Computed values

| formula | space group | case | expt. | theory | remark | result |
|---|---|---|---|---|---|---|
| hexagonal lanthanum(III) oxide | - | chlorine-for-oxygen substitution, 1a position (0, 0, 0), optimal growth conditions for forming this defect | - | r²SCAN with HSE06 band edges | further charges may be stable | midgap formation energy -0.48 eV |
| Bi2Se2S | R-3m | neutral Se vacancy, Se-rich | - | r²SCAN+rVV10 | - | formation energy before relaxation 2.08 eV; net magnetic moment change Δμ 0.0 μB |
| orthorhombic KBaAsO4(210) slab | Pnma, no. 62 | outermost layer O, subsurface O | - | r2SCAN | - | surface energy per unit area 0.5 J/m^2 |
| Bi2Fe2.5Al1.5O9 | Pbam | random alloy | - | HSE06 | - | calculated electronic band gap 3.8 eV |
| K2TiO3 | Cmcm | F on O's site, site 8e at 0.37 0 0, in the growth that favours it most | - | r²SCAN with HSE06 band edges | - | midgap formation energy -0.44 eV |
| hexagonal Ca2PdAuAs2(0001) slab | P-6m2, no. 187 | outermost layer a half-occupied layer of AuAs, subsurface Ca | - | r2SCAN | - | perpendicular relaxation of the outermost gold atoms away from the slab's central plane -0.09 Å; perpendicular relaxation of the outermost arsenic atoms away from the slab's central plane -0.16 Å |
| triclinic LaAg(SeO4)2(01-1) slab | P-1, no. 2 | outermost layer O, subsurface a half-occupied layer of O, LaSe and O | - | r2SCAN | - | surface energy per unit area 0.4 J/m^2 |
| NaCl-type thulium mononitride(110) slab | - | outermost layer a half-occupied layer of TmN, subsurface TmN, from the bulk band edges | - | HSE06 | 4f levels left out | valence band maximum below the vacuum level 3.9 eV |
| AgAlTeSe | I212121 | Se vacancy | - | r²SCAN+rVV10 with HSE06 band edges | - | zero-phonon line (ZPL) for hole capture at q = -1 1.66 eV; E_rel (h⁺ capture at q = -1) 0.19 eV; average phonon energy ⟨ħω⟩ for hole trapping at a defect of charge -1 23 meV; S (Huang–Rhys, lower bound) for h⁺ capture at q = -1 8.5; classical activation barrier to radiationless hole capture at a centre of charge -1 2.82 eV; photoluminescence peak energy for radiative recombination of a valence-band hole with the defect in charge state -1 1.47 eV |
| orthorhombic MnSiN2 (manganese silicon nitride) | Pna2_1, no. 33 | (100) surface, outermost layer N, subsurface MnSi, from the bulk band edges | - | HSE06 | - | valence band maximum below the vacuum level 5.5 eV |
| monoclinic ordered Sr3BiAs0.5P0.5(001) slab | P2_1/c, no. 14 | outermost layer a half-occupied layer of Sr2Bi2, subsurface 2 Sr, from the bulk band edges | - | r²SCAN+rVV10 | - | valence band maximum below the vacuum level 3.8 eV |
| orthorhombic BaZnCl4(010) slab | Pbcn, no. 60 | outermost layer 2 Cl, subsurface Zn, from the bulk band edges | - | r²SCAN+rVV10 | - | valence band maximum below the vacuum level 7.9 eV |
| tetragonal La-4310 | - | - | - | r²SCAN+U | - | magnetization 0.23 T; degree of spin polarisation at the Fermi energy 100 % |
| tetragonal BeZnSi2P4(110) slab | I-4, no. 82 | outermost layer BeSiP2, subsurface ZnSiP2, from the bulk band edges | - | r2SCAN | - | valence band maximum below the vacuum level 5.8 eV |
| Cu2Cd0.5Zn0.5GeTe4 | I-42m | random alloy | - | HSE06 | - | calculated SOC-corrected band gap 0.38 eV; calculated minimum direct band gap 0.63 eV; calculated bowing parameter b of the energy gap 0.03 eV |
| Ba2Ag2CoO2Se2 | I4/mmm | (001) surface, ending in half a plane of Se over 2 Ag, from the bulk band edges | - | HSE06 | - | EA 4.7 eV |
| NaMn2H2Si3BO11 | P-1 | (010) surface, ending in O over 2 O | - | r²SCAN+U | - | μ_loc (topmost Mn atoms) 4.01 μB |
| Y2PdSi2 | C2/m | (20-1) surface, ending in Y over Si, Y and Si | - | r2SCAN | - | perpendicular relaxation of the outermost yttrium atoms away from the slab's central plane -0.19 Å |
| monoclinic SiS2 (silicon(IV) sulfide) | P2_1/c, no. 14 | sulfur antisite on the silicon site | - | r²SCAN+rVV10 with HSE06 band edges | - | zero-phonon line (ZPL) for hole capture at q = -1 2.56 eV; E_rel (h⁺ capture at q = -1) 0.81 eV; average phonon energy ⟨ħω⟩ for hole trapping at a defect of charge -1 26 meV; S (Huang–Rhys, lower bound) for h⁺ capture at q = -1 31.0; classical activation barrier to radiationless hole capture at a centre of charge -1 0.93 eV; photoluminescence peak energy for radiative recombination of a valence-band hole with the defect in charge state -1 1.74 eV |
| (Sb0.9375In0.0625)2S3 | Pnma, no. 62 | statistically disordered mixed crystal | - | HSE06 | - | calculated SOC-corrected band gap 1.79 eV |
| monoclinic barium disilicate | - | chlorine-for-oxygen substitution, Wyck. 8f, x/a = 0.23, y/b = 0.01, z/c = 0.91 | - | r²SCAN with HSE06 band edges | - | zero-phonon line (ZPL) for hole capture at q = -1 4.45 eV; E_rel (h⁺ capture at q = -1) 2.08 eV; average phonon energy ⟨ħω⟩ for hole trapping at a defect of charge -1 60 meV; classical activation barrier to radiationless hole capture at a centre of charge -1 0.67 eV; photoluminescence peak energy for radiative recombination of a valence-band hole with the defect in charge state -1 2.37 eV; PL band width W(300 K) for hole capture by the -1 state 0.92 eV |
| Cu2HgGeTe3S | Cm | - | - | r²SCAN+rVV10 | - | mean atomic volume 26 Å3/atom |
| zircon-type hafnium orthosilicate | - | fluorine-for-oxygen substitution next to the hafnium vacancy | - | HSE06 | the host may rearrange around F_O–v_Hf(+2); a lower state of F_O–v_Hf(+2) may be missing; the host may rearrange around v_Hf(+2) | Eb for Fermi energy at the valence band edge (energy released on pairing) 0.55 eV |
| ZnO (zinc(II) oxide) | - | silver-for-zinc substitution next to a chlorine-for-oxygen substitution | - | r2SCAN | - | lowest total energy found for defects 3.23 Å apart minus that of the nearest pair in the 0 charge state 0.34 eV; lowest total energy found for defects 3.79 Å apart minus that of the nearest pair in the 0 charge state 0.43 eV; lowest total energy found for defects 4.57 Å apart minus that of the nearest pair in the 0 charge state 0.44 eV |
| tetragonal PrTeCl(111) slab | P4/nmm, no. 129 | outermost layer Pr, subsurface Te, from the bulk band edges | - | HSE06 | 4f levels left out | valence band maximum below the vacuum level 4.7 eV |
| Ge0.875Mg0.125Se | Immm, no. 71 | statistically disordered mixed crystal | - | r²SCAN+rVV10 | The cell didn't keep the structure that is given, since the atoms of one kind of site moved 0.17 Å together, so its values are those of a distorted form; The semilocal gap was 0.09 eV narrower at other k-points than at the end members' valleys, so the gap is too wide by about that | mean bond length dav(Ge–Se) 2.85 Å; mean bond length dav(Mg–Se) 2.78 Å |
| monoclinic SiO2 (silicon dioxide) | Cc, no. 9 | (010) surface, outermost layer O, subsurface Si | SiO2 (amorphous): mean surface energy = 0.259 J/m² (296 K, surface enthalpy, dried precipitated silica gel, heat of solution calorimetry) | r2SCAN | - | surface energy per unit area 2.0 J/m^2 |
| YbMn4Al8 | I4/mmm | (100) surface, ending in YbAl4 over Al | - | r2SCAN | - | work function 4.2 eV |
| monoclinic SrYF5 | C2/c, no. 15 | lithium-for-strontium substitution, in the growth regime where the defect forms most readily | - | r²SCAN with HSE06 band edges | further charges may be stable | midgap formation energy -1.01 eV |
| monoclinic Cs2CrH4F10(011) slab | P2_1/c, no. 14 | outermost layer HF (out of CsH2F), subsurface HF2, CsH (out of CsH2F) and F | - | r²SCAN+U | - | perpendicular relaxation of the outermost fluorine atoms away from the slab's central plane -0.34 Å; perpendicular relaxation of the outermost hydrogen atoms away from the slab's central plane -1.07 Å |
| RbZn2(HPO4)(PO4) | P-1 | N on O's site, site 2i at 0.43 0.7 0.55 | - | r²SCAN with HSE06 band edges | - | (1+/0) defect level above the top of the valence band 0.26 eV; (1+/0) defect level below the bottom of the conduction band 5.70 eV; (0/1−) defect level above the top of the valence band 3.03 eV; (0/1−) defect level below the bottom of the conduction band 2.93 eV |
| tetragonal SrPd2As2(001) slab | I4/mmm, no. 139 | outermost layer Sr, subsurface As | - | r2SCAN | - | work function 2.1 eV |